r2SCAN predicts that β-Ga2O3 (C2/m) with H on 1.67% of the O sites (9.5×10²⁰ cm⁻³) (periodic array of neutral dopants, site beside 3 Ga (1 of them tetrahedral), at the undoped r2SCAN lattice, site symmetry m) (remark: not checked against measurements; another form is close in energy, and other methods may prefer it) has a lattice strain along a if the cell were freed of 0.097 %, a lattice strain along b if the cell were freed of 0.291 %, a lattice strain normal to a and b if the cell were freed of 0.224 %, a (Δa/a)/N_dopant of 2.14 Å3 and a calculated shift in band-gap energy when only the dopants' lattice strain is included of -0.048 eV.